1. YPdMgGe2 (I-4m2): MACE-MPA-0 (machine-learned potential) shear modulus (Hill average) 39.24 GPa, Young's modulus (Hill average) 102.6 GPa, elastic constant C11 137.6 GPa, elastic constant C12 59.36 GPa, elastic constant C13 64.45 GPa, elastic constant C33 150.4 GPa
2. La2MgZnN (P4/mmm): PET-OMat-S (machine-learned potential) shear modulus (Hill average) 37.61 GPa, Young's modulus (Hill average) 93.92 GPa, elastic constant C11 125.5 GPa, elastic constant C12 31.00 GPa, elastic constant C13 39.09 GPa, elastic constant C33 94.15 GPa
3. Ti8CuRuRh2 (I4/mmm): PET-MAD-S 1.6 (machine-learned potential) shear modulus (Hill average) 65.14 GPa, Young's modulus (Hill average) 168.6 GPa, elastic constant C11 231.1 GPa, elastic constant C12 94.16 GPa, elastic constant C13 102.0 GPa, elastic constant C33 179.4 GPa
4. Rb2AgTlI4 (P2/m): PBEsol shear modulus (Hill average) 5.84 GPa, Young's modulus (Hill average) 15.36 GPa, Poisson's ratio (Hill average) 0.315, longitudinal speed of sound in a polycrystal 2.068 km/s, transverse speed of sound in a polycrystal 1.074 km/s
5. InAlBAs3 (Pmn2_1): PET-OMAD-S (machine-learned potential) shear modulus (Hill average) 39.60 GPa, Young's modulus (Hill average) 100.8 GPa, Poisson's ratio (Hill average) 0.272, Vickers hardness (empirical estimate) 5.979 GPa, longitudinal speed of sound in a polycrystal 5.026 km/s, transverse speed of sound in a polycrystal 2.812 km/s
6. CaMgTi4O8 (Amm2): HSE06 shear modulus (Hill average) 83.20 GPa, Young's modulus (Hill average) 219.3 GPa, highest zone-centre vibration of the computed cell 694.2 cm⁻¹, Poisson's ratio (Hill average) 0.318, longitudinal speed of sound in a polycrystal 8.367 km/s, transverse speed of sound in a polycrystal 4.323 km/s
7. Ti3Te (Cmcm): MACE-MPA-0 (machine-learned potential) shear modulus (Hill average) 26.64 GPa, Young's modulus (Hill average) 74.16 GPa, Poisson's ratio (Hill average) 0.392, longitudinal speed of sound in a polycrystal 4.928 km/s, transverse speed of sound in a polycrystal 2.077 km/s, elastic Debye temperature 265.7 K
8. MgCuGa (P-62m): PET-OMat-S (machine-learned potential) shear modulus (Hill average) 24.84 GPa, Young's modulus (Hill average) 66.88 GPa, elastic constant C11 101.4 GPa, elastic constant C12 54.45 GPa, elastic constant C13 62.47 GPa, elastic constant C33 90.80 GPa